Crystal & Symmetry & Case & Method & Remark & Ir-rich equilibrium activation enthalpy of diffusion via V_Ir, with its most stable site as the zero of energy [eV] & Equilibrium Ea for Ir-vacancy-assisted diffusion from the ground-state site, O-rich [eV] \\
\hline
iridium oxide & P4_2/mnm & Ga impurity, rich limits set by the pure elements or spontaneous vacancies, ignoring other compounds & PBEsol on r2SCAN geometries & the same calculation in r2SCAN missed its lab check & 7.75 & 5.09 \\